Simulation summary

r²SCAN+D3(BJ)-ATM run on CuB2C8N8 in C2/m, monoclinic, atomically thin sheet, 1 monolayer finished: largest single-site spin moment (m_max) = 0.754 μB